{"compound": "orthorhombic ScNbO4", "space_group": "Cmmm", "system": "+1.5% uniaxial strain along [010]", "method": "PET-OMat-S (machine-learned potential)", "energy relative to the unstrained cell [meV/atom]": 1.973, "uniaxial stress, positive in tension [GPa]": 3.353}
{"compound": "orthorhombic LiZr2NiIn", "space_group": "Cmmm", "system": "-1% biaxial strain in the (001) plane", "method": "MACE-MPA-0 (machine-learned potential)", "energy relative to the unstrained cell [meV/atom]": 0.676, "mean in-plane stress, positive in tension [GPa]": -0.561}
{"compound": "LaBiAl2O6", "space_group": "R32", "system": "+3.38% shear strain between [1-100] and [0001]", "method": "MACE-MPA-0+D3(BJ) (machine-learned potential)", "remark": "doubtful: the cells may differ in a second way, such as a distortion that only some of them made, so their differences needn't come from the stated change", "energy relative to the unstrained cell [meV/atom]": 0.744, "shear stress [GPa]": 2.549}
{"compound": "orthorhombic Au2Cu2In3Sn", "space_group": "Pmm2", "system": "+2% biaxial strain in the (010) plane, other dimensions held", "method": "PET-OMat-S (machine-learned potential)", "energy relative to the unstrained cell [meV/atom]": 7.087, "mean in-plane stress, positive in tension [GPa]": 2.612}
{"compound": "monoclinic Nb2VN3", "space_group": "C2/m", "system": "+3% biaxial strain in the (001) plane, other dimensions held", "method": "PET-OMat-S (machine-learned potential)", "energy relative to the unstrained cell [meV/atom]": 37.83, "mean in-plane stress, positive in tension [GPa]": 18.36}
{"compound": "trigonal Al2PAs", "space_group": "P3m1", "system": "-1% uniaxial strain along [0001]", "method": "GFN1-xTB (tight binding)", "energy relative to the unstrained cell [meV/atom]": 0.832, "uniaxial stress, positive in tension [GPa]": -1.241}
{"compound": "w-BN", "system": "+3% uniaxial strain along [0001], other dimensions held", "method": "non-SCC DFTB (tight binding)", "energy relative to the unstrained cell [meV/atom]": 10.89, "uniaxial stress, positive in tension [GPa]": 17.03}
{"compound": "tetragonal RbKMg2F6", "space_group": "P4/mmm", "system": "-2.4% biaxial strain in the (001) plane, other dimensions held", "method": "PBE", "energy relative to the unstrained cell [meV/atom]": 8.398, "mean in-plane stress, positive in tension [GPa]": -4.281}
{"compound": "orthorhombic Pd5PtGe3", "space_group": "Amm2", "system": "+3% biaxial strain in the (001) plane, other dimensions held", "method": "PET-OMAD-S (machine-learned potential)", "energy relative to the unstrained cell [meV/atom]": 27.00, "mean in-plane stress, positive in tension [GPa]": 8.979}
{"compound": "rhombohedral Mg2AsBr", "space_group": "R-3m", "system": "+1% biaxial strain in the (10-10) plane", "method": "LDA", "energy relative to the unstrained cell [meV/atom]": 1.436, "mean in-plane stress, positive in tension [GPa]": 1.020}
{"compound": "Hf2SnSiO8", "space_group": "P-1", "system": "-1% biaxial strain in the (010) plane", "method": "PET-OMat-S+D3(BJ) (machine-learned potential)", "energy relative to the unstrained cell [meV/atom]": 2.600, "mean in-plane stress, positive in tension [GPa]": -3.784}
{"compound": "rutile (TiO2)", "system": "+2.4% biaxial strain in the (100) plane", "method": "PBEsol", "energy relative to the unstrained cell [meV/atom]": 11.84, "mean in-plane stress, positive in tension [GPa]": 7.881}
{"compound": "monoclinic Mg2Cd3SeTe4", "space_group": "Cm", "system": "+1.5% uniaxial strain along [010]", "method": "PET-OMat-S (machine-learned potential)", "energy relative to the unstrained cell [meV/atom]": 0.875, "uniaxial stress, positive in tension [GPa]": 0.564}
{"compound": "Ba2TaSnO6", "space_group": "P4/mmm", "system": "+3.6% biaxial strain in the (001) plane", "method": "PBEsol", "remark": "doubtful", "energy relative to the unstrained cell [meV/atom]": 34.57}
{"compound": "WReO6", "system": "sheet, +1.2% biaxial strain in its plane", "method": "PET-MAD-S 1.6 (machine-learned potential)", "energy relative to the unstrained cell [meV/atom]": 4.674, "mean in-plane stress, positive in tension [N/m]": 3.549}
{"compound": "monoclinic LaCuSTe", "space_group": "P2_1/c", "system": "+0.75% biaxial strain in the (010) plane", "method": "CHGNet 0.3.0 (machine-learned potential)", "energy relative to the unstrained cell [meV/atom]": 0.449, "mean in-plane stress, positive in tension [GPa]": 0.393}